Task: estimate the HISS result for an O vacancy with added H and OH near the interface of HfO2/SiO2 on Si(001) (0.1 Å into the amorphous SiO2 from interface 1, the upper (001) face of silicon against SiO2) (remark: one site in one model; a lower structure may be missing; not checked against measurements).
Answer: ΔE_pass vs. H2 and O2 molecules, Fermi level at the Si midgap (exothermic < 0) -3.64 eV and passivation reaction energy (negative if exothermic) from H2O (Fermi level at mid-gap of Si) -0.88 eV